DFT results

1. reaction Ru(PhEt)(chd)* → Ru(PhEt)* + chd* on Ru(0001) precovered with 0.6 PhEt per nm², 1.59 nm² cell, PhEt: ethylbenzene, chd: 1,3-cyclohexadiene: harmonic transition-state theory on rev-vdW-DF2 (remark: this method missed its lab check on clean surfaces' barriers; the barrier may be too high, as the path starts above the reactants' lowest state; may be too fast, as any rise to the separated fragments isn't counted; further bonds break past the saddle) base-10 logarithm of the forward reaction rate constant in s⁻¹ at 200 °C -26.9, base-10 logarithm of the forward reaction rate constant in s⁻¹ at 300 °C -19.6, base-10 logarithm of the forward reaction rate constant in s⁻¹ at 400 °C -14.5, log10 γ (reaction probability per gas-phase collision with the surface, no blocking by the layer, 300 °C) -22.7
2. fluorine-assisted abstraction SiH₄* + F* → SiH₃* + HF* on Ir(211) precovered with 12.8 F per nm², surface cell area 1.09 nm²: harmonic transition-state theory on r2SCAN+rVV10//rev-vdW-DF2 (remark: the same calculation in rev-vdW-DF2 missed its lab check on clean surfaces' barriers; the layer rearranges into a higher form than its reference, and a lower one may exist; a pose with a barely broken bond is lower; an adsorbed state may be short-lived; it may split as it lands) log10 of the site-normalized forward rate constant in s⁻¹ at unit coverages, 200 °C 13.0, log10 of the site-normalized forward rate constant in s⁻¹ at unit coverages, 300 °C 13.1, log10 of the site-normalized forward rate constant in s⁻¹ at unit coverages, 400 °C 13.1
3. ligand dissociation Al(acac)(CH₃)₂* → Al(acac)(CH₃)* + CH₃* on the Mo(111) surface, acac: acetylacetonate: harmonic transition-state theory on optB88-vdW//rev-vdW-DF2 (remark: the same calculation in rev-vdW-DF2 missed its lab check on barriers) base-10 logarithm of the forward reaction rate constant in s⁻¹ at 200 °C 7.3, log10 of the backward rate constant in site⁻¹ s⁻¹ at 300 °C and unit coverages 6.0
4. CH₂CHCH* → CHCHCH* + H* on Rh(100): harmonic transition-state theory on RPBE//rev-vdW-DF2 base-10 logarithm of the forward reaction rate constant in s⁻¹ at 200 °C 10.7, base-10 logarithm of the forward reaction rate constant in s⁻¹ at 300 °C 11.1, base-10 logarithm of the forward reaction rate constant in s⁻¹ at 400 °C 11.4, log10 of the backward rate constant in site⁻¹ s⁻¹ at 300 °C and unit coverages 8.4
5. CoH(PF₃)₄* → CoH(PF₃)₃* + PF₃* step on Si-terminated CoSi₂(111) already holding 4.0 CH₃* per nm², surface cell area 1.49 nm²: harmonic transition-state theory on RPBE//rev-vdW-DF2 (remark: the barrier may be too high, as the path starts above the reactants' lowest state; the layer rearranges into a higher form than its reference, and a lower one may exist; may be too fast, as any rise to the separated fragments isn't counted; the reactant is unbound in this method, so this means little) base-10 logarithm of the forward reaction rate constant in s⁻¹ at 200 °C -9.1, base-10 logarithm of the forward reaction rate constant in s⁻¹ at 300 °C -5.1, base-10 logarithm of the forward reaction rate constant in s⁻¹ at 400 °C -2.3
6. dissociation of adsorbed SiH₃Cl into adsorbed SiH₂Cl and H on PF₃-precovered Ni/Si-terminated NiSi(111) (2.6 PF₃/nm²), surface cell area 1.16 nm²: harmonic transition-state theory on RPBE//rev-vdW-DF2 (remark: an adsorbed state may be short-lived; the reactant is unbound in this method, so this means little) base-10 logarithm of the forward reaction rate constant in s⁻¹ at 200 °C 5.8, base-10 logarithm of the forward reaction rate constant in s⁻¹ at 300 °C 6.9, base-10 logarithm of the forward reaction rate constant in s⁻¹ at 400 °C 7.7